First-principles data

Within r2SCAN meta-GGA, interfacial Mg in the Cu(111)/Ti-TiN(111) coincidence interface (Ti-terminated TiN) (one solute atom per 0.66 nm², matched at 4:3 surface cells, rotated by 30°, TiN strained by -2.4% and -2.4%) (remark: this method missed its lab check; an idealized interface, with no sites tried inside the TiN; the conductor would break within itself first) is found to have a Rice-Wang strengthening energy per solute atom (positive = strengthening, negative = embrittling), solute remaining on the Cu surface of -0.59 eV and a Δ(2γ_int), solute on the Cu fracture surface of -0.14 J/m2.